First-principles data

With r2SCAN+rVV10, we obtain for NaS2 (#122) an orientation-averaged dn/dp of 43.97 10⁻³ per GPa, a largest stress-optical coefficient of 37.9 per TPa, a largest longitudinal-mode acousto-optic figure of merit of 63.06 10⁻¹⁵ s³/kg and a Brillouin figure (n⁷p²/ρv)_max of 2312.3 10⁻⁹ m² s/kg. Calculations on the (10-17) surface of SF7B (#146) with r2SCAN+rVV10 yield a γ_surf of 0.1 J/m2. With phonons alone in r2SCAN, at 300 K, we obtain for Sc5C2S3 (#166) (spin-orbit: if heavy) a phonon-limited electrical resistivity at 300 K of 26.39 μΩ cm and an electron mean free path λ at 300 K (r2SCAN, with any SOC correction) of 11.7 nm. With HSE06, we obtain for As2TeS2 (#5) a calculated band-gap energy of 1.9 eV.